Calculated properties

| Compound | Space group | Theory | Energy of formation [eV per atom] |
|---|---|---|---|
| orthorhombic Fr$_{4}$AuBr$_{3}$ | Cmmm, #65 | r2SCAN+rVV10 | -1.5 |